DFT results

scalar-relativistic r2SCAN run on Ti–Rh pair (neutral atoms, isolated), lowest potential curve found, separated-atom asymptote set to zero (remark: not checked against measurements; r2SCAN's free Ti atom has a configuration that isn't the lowest in CCSD(T)) finished: E_int at R = 0.9 Å = 172.6 eV, E_int at R = 1 Å = 101.5 eV, E_int at R = 1.1 Å = 59.35 eV, E_int at R = 1.2 Å = 33.60 eV, E_int at R = 1.3 Å = 17.66 eV, E_int at R = 1.4 Å = 7.822 eV
LAK on r2SCAN geometries run on amorphous InGaZnO_x (In/Ga/Zn molar ratio 1/4/1), O atom (bonded to 3 Ga; 3.38 Å from the defect) at an O vacancy (charge 0; the missing O was bonded to 1 In and 2 Ga; nearest metals Ga at 1.6 Å, Ga at 1.7 Å, In at 2.0 Å, Ga at 3.0 Å and Ga at 3.3 Å) (remark: such values missed their lab check; a learned potential made the glass) finished: NQCC C_Q for ¹⁷O = 5.88 MHz
PBEsol ΔSCF on r2SCAN+rVV10 geometries run on bare RuAl(110), N atom (bonded to 2 Ru and Al of the surface) of reacted NO (split into N (on Al and Ru) and O (on Al and Ru)), coverage 1.00 per nm² (remark: its lab check passed, but had no case like this; other products may be lower) finished: N 1s core-electron binding energy (CEBE) from EF on a scale anchored to one measured line = 397.19 eV
PBE0-D3(BJ) run on gas-phase reaction GeH3F → GeH2F + H finished: bond dissociation enthalpy at 298 K = 339.6 kJ mol⁻¹, reaction entropy ΔSr (298 K, 1 bar) = 126 J/(mol K)